Simulation summary

| formula | case | functional | remark | result |
|---|---|---|---|---|
| phosphorus-doped oxide (PSG) with 1 P per 8 Si (Si32P4O74 cell) | reaction P-O + HF → P-F + H-O of one molecule with one P-O bond, at one 1.58 Å bond picked for a low transition state, with the attacked P bonded to 4 O, and the leaving O to 1 P and 1 Si at an angle of 137° to the bond, at the transition state | r2SCAN+rVV10 | the glass is a bond-switching model; other bonds change too; the highest of 2 saddles; the H passes by way of another atom; a higher saddle may lie on the way | q_Bader(attacked P) 3.77 e; q_Bader(leaving O) -1.52 e; Bader effective charge of the F atom originating from the molecule -0.81 e; net Bader charge on the transferring H 0.68 e |
| borophosphosilicate glass with three B and two P to 14 Si (modelled as Si28B6P4O75) | reaction P-O + NH3 → P-NH2 + H-O of one molecule with one P-O bond, at one 1.57 Å bond picked as typical, with the attacked P bonded to 4 O, and the leaving O to 1 P and 1 Si at an angle of 138° to the bond, before the molecule comes | r2SCAN+rVV10 | the glass is a bond-switching model | q_Bader(attacked P) 3.76 e; q_Bader(leaving O) -1.60 e |